Computed values

| crystal | symmetry | case | functional | remark | nonradiative electron capture barrier in the Marcus approximation, charge state -2 before capture [eV] |
|---|---|---|---|---|---|
| monoclinic HfO2 | P2_1/c | hafnium vacancy defect, spin magnetic moments of 0 and 1 μB in charge states -2 and -3, respectively, metastable in charge state -2 | HISS | one charge is never the lowest (negative U); a lower electronic state was found; the carrier changes its orbital on the way; one vibration describes it poorly; such barriers missed their lab check, and real ones can be far lower | 0.01 |